First-principles data

low-density amorphous InGaZnO4 (5.53 g/cm³) with one O atom replaced by F, where the removed O had bonds to Zn (2.07 and 2.17 Å) and In (2.09 and 2.15 Å) by HISS (remark: a learned potential made the glass; not checked against measurements; one site in one model; includes a lasting rearrangement of the glass) -> E_c − ε(+1/-1) -0.34 eV
low quartz (silica), C(O)–Al(Si) center, charge +3, C1 symmetry, atom: the defect's C, with 1 O and 1 Si as neighbours by DFT-r2SCAN (remark: the structure may be metastable in r2SCAN) -> on-site force constant along the stiffest axis (all other atoms fixed) 144.8 eV/Å², self-force constant along the middle principal axis with the rest of the lattice frozen 5.56 eV/Å², on-site IFC (softest axis, other atoms fixed) 4.54 eV/Å²